According to r2SCAN with HSE06 band edges, Rh at the Ge position in zinc-blende Ge₀.₅Si₀.₅ has a most positive stable charge state of 1 e and a lower limit of the stable charge states of -1 e.